## La3SeS2 (space group P-3m1), on the lattice of Y3SeS2
HSE06 hybrid DFT results
N(E) within ~0.2 eV of E_F: 0.390 states/eV per atom

## Sc4IrAg3 (space group P4/mmm)
MS0 results
N(E) within ~0.2 eV of E_F: 0.662 states/eV per atom